Simulation summary

With DFT-r2SCAN, we obtain for CsKCaH<sub>4</sub> (space group I4mm) a volume per atom of 21.6 Å³ per atom.

With DFT-r2SCAN, we obtain for La<sub>2</sub>Cu<sub>3</sub>Ge (space group Pmm2) a volume per atom of 21.6 Å³ per atom.

Calculations on Pb<sub>6</sub>Se<sub>5</sub>Te (space group C2/m) with PET-OMAD-S (machine-learned potential) yield a volume per atom of 29.3 Å³ per atom.

Calculations on Hf<sub>3</sub>ZrSn<sub>2</sub> (space group P-4m2) with DFT-PBEsol yield a volume per atom of 21.8 Å³ per atom.

Calculations on Ga<sub>3</sub>AlN<sub>4</sub> (space group R3m) (+1.6% uniaxial strain along [11-20]) with DFT-r2SCAN yield a volume per atom of 11.2 Å³ per atom.

With HISS+SOC, we obtain for In<sub>5</sub>As<sub>4</sub>Sb (space group I-4m2) (+2.4% uniaxial strain along [001]) a volume per atom of 29.3 Å³ per atom.

With rVV10, we obtain for Hf<sub>2</sub>TiSSe<sub>5</sub> (space group Cm) (at 6 GPa) a volume per atom of 21.6 Å³ per atom.

Calculations on NbVAu<sub>8</sub> (space group Cmmm) with DFT-r2SCAN yield a volume per atom of 17.3 Å³ per atom.

Calculations on Hf<sub>2</sub>CuAl (space group Pmmm) with DFT-PBEsol yield a volume per atom of 17.2 Å³ per atom.

Calculations on Ti3V2CrN6 (space group C2/m) with DFT-HSE06 yield a volume per atom of 9.2 Å³ per atom.

With WC, we obtain for HgSnS (space group P2<sub>1</sub>/m) a volume per atom of 24.7 Å³ per atom.

Calculations on SrHN (space group Pnma) with r²SCAN+D3(BJ) yield a volume per atom of 13.6 Å³ per atom.

Calculations on LaScIn<sub>4</sub> (space group P6/mmm) with DFT-PBEsol yield a volume per atom of 24.7 Å³ per atom.

Calculations on AuAlTe<sub>2</sub> (space group I-42d) with DFT-PBEsol yield a volume per atom of 29.5 Å³ per atom.

With PBEsol+D3(BJ), we obtain for CsKAg<sub>2</sub>Te<sub>2</sub> (space group P-3m1) a volume per atom of 30.8 Å³ per atom.

Calculations on MgPdAgIn (space group F-43m) with DFT (LDA) yield a volume per atom of 16.8 Å³ per atom.